formula  symmetry  system  functional  result
trigonal niobium molybdenum aluminum carbide (Nb3Mo3Al2C4)  No. 156  -  r2SCAN  electronic density of states near the Fermi level (within about 0.4 eV) 0.524 states/eV per atom
orthorhombic barium copper oxide (Ba2CuO3)  No. 71  beryllium dopant on a copper site, substituted fraction x = 1/5  r2SCAN  lattice parameter along the a axis 3.743 Å; b-axis lattice constant 4.336 Å; unit-cell parameter c 12.71 Å; mean dopant-site bond length (CN = 4) 1.958 Å; relative change in volume per atom 1.026 %